With DFT (r2SCAN), we obtain for Ag2ZnSnS4 in I-42m (at 300 K) a cubic forces at classical thermal displacements percent of harmonic of 22, a four phonon percent of heat carrying phonons scattering of 32 and a tunnelling percent of conductivity of 9.

Calculations on NaSi2N3 in Cmc21 (at 600 K) with DFT (r2SCAN) yield a cubic forces at classical thermal displacements percent of harmonic of 17, a four phonon percent of heat carrying phonons scattering of 10 and a tunnelling percent of conductivity of 4.